First-principles data

| Compound | Symmetry | Functional | Remark | Result |
|---|---|---|---|---|
| Y2Fe4SnGe3 | Amm2 | r2SCAN | - | energy above competing phases 65 meV/atom; states at Fermi level 0.46 per eV per atom |
| Cs12Ba6MnMo11O48 | P1 | r²SCAN+U | - | energy above competing phases 11 meV/atom |
| CoNi6Ga | P4/mmm | r2SCAN | - | energy above competing phases 18 meV/atom; cohesive energy 4.56 eV/atom; states at Fermi level 0.90 per eV per atom |
| Mg₄NiMn₃O₈ | C222 | r²SCAN+U | - | energy above competing phases 32 meV/atom |
| Ca₂Si₃S | R3̄m | r2SCAN | - | energy above competing phases 23 meV/atom; cohesive energy 4.54 eV/atom; states at Fermi level 0.06 per eV per atom |
| Ti₂SiS₅ | P1 | r²SCAN+rVV10 | - | energy above competing phases 36 meV/atom; states at Fermi level 0.35 per eV per atom |
| CaAl₅P₃ | P2₁/m | r2SCAN | - | energy above competing phases 62 meV/atom |
| B28C3 | P1 | r2SCAN | - | energy above competing phases 77 meV/atom; cohesive energy 6.33 eV/atom |
| Fe₃Pt | Fm3̄m | r2SCAN | - | energy above competing phases 26 meV/atom; states at Fermi level 0.58 per eV per atom |
| Li₆Ir₂O₇ | C2/m | r2SCAN | - | energy above competing phases 80 meV/atom |
| Zr₂Re₃Zn | P6₃/mmc | r2SCAN | - | energy above competing phases 8 meV/atom |
| Sr₂CaPbO | P4/mmm | r²SCAN+rVV10 | with spin-orbit coupling | energy above competing phases 34 meV/atom |